Calculated properties

| compound | space group | system | theory | result |
|---|---|---|---|---|
| ZnSnO₂ | P4mm | - | vdW-DF2 | lowest optical phonon at the zone centre (negative if imaginary) 150.5 cm⁻¹ |
| Ca₂MgH₄Bi₂O₁₀ | P-1 | - | MACE-MPA-0 (machine-learned potential) | lowest optical phonon at the zone centre (negative if imaginary) 78.40 cm⁻¹ |
| HfTiO₄ | P-4m2 | fixed HfSnO₄ cell | SevenNet-0 (machine-learned potential) | lowest optical phonon at the zone centre (negative if imaginary) -123.5 cm⁻¹ |
| BaCaZr2O6 | Amm2 | - | DFT-PBE | lowest optical phonon at the zone centre (negative if imaginary) -89.30 cm⁻¹; mean electronic relative permittivity 4.626 |